Computed values

formula	symmetry	case	method	remark	result
gaseous BH2(NH3)	-	name: amminedihydridoboron	r²SCAN-D4//ωB97X-D3(BJ)	not checked against measurements	vertical ionization potential 6.35 eV; adiabatic IP 5.86 eV; adiabatic electron affinity (AEA) with the anion as a loose complex of fragments 1.38 eV; vertical photodetachment energy of the anion (loosely associated fragments) 1.44 eV
silyl-transfer reaction PtCl2(CO)2 + Si2H6 → Pt(SiH3)Cl(CO)2 + SiH3Cl in the gas phase	-	-	r²SCAN-D4//ωB97X-D3(BJ)	not checked against measurements; a far lower saddle may exist	H(TS) − ΣH(isolated starting reactants) at 298 K for step 2 of 2 on the singlet path 19.4 kJ/mol
CoCp2 adsorbed on bare Ru(0001)	-	intact molecule, surface coverage 0.99 nm^-2	vdW-DF2	the same calculation in r2SCAN+rVV10 missed its lab check	E_ad (negative values indicate attraction to the surface) -0.98 eV
HfIr3	Pm-3m	-	RPBE + Boltzmann transport with electron-phonon scattering	the same calculation in r2SCAN missed its lab check	resistivity due to electron-phonon scattering at 295 K 12.6 μΩ cm; phonon-limited electron mean free path at 295 K, calculated as ρλ divided by the phonon-limited resistivity 6.56 nm
an isolated pair of neutral B and Ir atoms	-	lowest electronic state found	scalar-relativistic r²SCAN	-	energy spacing of the two most stable electronic configurations identified at an interatomic distance of 1.3 Å 0.57 eV; energy spacing of the two most stable electronic configurations identified at an interatomic distance of 1.4 Å 0.20 eV; energy spacing of the two most stable electronic configurations identified at an interatomic distance of 1.5 Å 0.11 eV
NiSi2	Fm-3m	B on Si's site	RPBE	not checked against measurements	diagonal component of the isotropic elastic dipole tensor, P_11 = P_22 = P_33 (positive for lattice expansion) -7.6 eV
TiCl4 on the 2×1 reconstructed Ge(100) surface terminated by one Cl per dimer atom	-	intact molecule, surface coverage 0.78 nm^-2	RPA+rSE@PBEsol//r²SCAN+rVV10	not checked against measurements	E_ad (negative values indicate attraction to the surface) -0.33 eV
the gas-phase reaction HiPr-amd → CH3CH(CH3)NC(CH3)NC(CH3)CH3 + H2	-	HiPr-amd: N,N'-diisopropylacetamidine	ωB97M-V//PBE0-D3(BJ) in PySCF	this method missed its lab check on main-group barriers	activation enthalpy ΔH‡ at 298 K, one step 229.2 kJ/mol